Simulation summary

## SnGeSi in P3m1, trigonal
LAK results
density of states within about 0.4 eV of the Fermi level: 0.028 states/eV per atom

## Ti2CN in P4/mmm, tetragonal, neutral nitrogen antisite on the carbon site, 32-atom supercell
DFT (PBE) results
density of states within about 0.4 eV of the Fermi level: 0.323 states/eV per atom

## Ge3Bi2Te6 in Cm, monoclinic, substitutional aluminum on the germanium site (site 2 of 3), 1 of 9 replaced
DFT-LDA results
density of states within about 0.4 eV of the Fermi level: 0.234 states/eV per atom

## B20 NiSi in P213, neutral Ni vacancy, 32-atom cell
rSCAN results
density of states within about 0.4 eV of the Fermi level: 0.346 states/eV per atom

## EuAgAs in P63/mmc
DFT (PBE) results
density of states within about 0.4 eV of the Fermi level: 0.981 states/eV per atom
spin polarisation near the Fermi level: 84.86 %
largest spin moment on one atom: 6.594 μB

## WSi3C4 in P3m1, trigonal
SCAN results
density of states within about 0.4 eV of the Fermi level: 0.179 states/eV per atom

## GeSi4C4Sn in P3m1, trigonal
DFT (PBEsol) results
density of states within about 0.4 eV of the Fermi level: 0.142 states/eV per atom

## tetragonal Zr2Fe, neutral iron self-interstitial, 24-atom supercell
DFT (PBEsol) results
density of states within about 0.4 eV of the Fermi level: 1.040 states/eV per atom

## ZrNb3Si2C6 in P3m1, trigonal, substitutional nitrogen on the carbon site (site 5 of 6), 16.7% N-doped
DFT (PBE) results
density of states within about 0.4 eV of the Fermi level: 0.429 states/eV per atom

## GaNb4Se8 in F-43m, cubic, neutral niobium vacancy, 26-atom supercell
DFT-LDA results
density of states within about 0.4 eV of the Fermi level: 0.539 states/eV per atom

## alpha′-CoFe
vdW-DF-cx results
density of states within about 0.4 eV of the Fermi level: 0.765 states/eV per atom
spin polarisation near the Fermi level: -57.59 %
largest spin moment on one atom: 2.689 μB
experiment: ordered moment = 2.9 μB (for Fe)

## Ga4As3N in P-43m
PBE+D3 results
remark: doubtful
density of states within about 0.4 eV of the Fermi level: 0.103 states/eV per atom

## NbMo3CN3 in P3m1
DFT (PBEsol) results
density of states within about 0.4 eV of the Fermi level: 0.371 states/eV per atom

## cubic perovskite BaMoO3 in Pm-3m, N substituting for O, 16.7% N
rev-vdW-DF2 results
density of states within about 0.4 eV of the Fermi level: 0.346 states/eV per atom

## Ag3CuNi2Sn2 in Amm2, orthorhombic, neutral copper vacancy, 32-atom supercell
DFT (PBEsol) results
density of states within about 0.4 eV of the Fermi level: 0.507 states/eV per atom

## SnPt2Se6 in P-3m1, trigonal, substitutional antimony on the selenium site (site 2 of 3), 16.7% Sb-doped
optB88-vdW results
density of states within about 0.4 eV of the Fermi level: 0.279 states/eV per atom